Computed values

crystal	case	theory	remark	quadrupole coupling C_Q of ¹¹⁵In [MHz]	field-gradient asymmetry η
InGaZnO$_4$ (amorphous, low density, 5.24 g/cm³)	In atom (bonded to 5 O and 1 H; to 6 O without the defect; 1.86 Å from the defect) at interstitial H (charge -1; as H on metal; nearest metals Zn at 1.8 Å, In at 1.9 Å, In at 2.8 Å, Ga at 2.8 Å and In at 3.1 Å)	DFT (r2SCAN)	such values missed their lab check, which had only other elements; a learned potential made the glass; usually not the lowest form at this charge	-270	0.56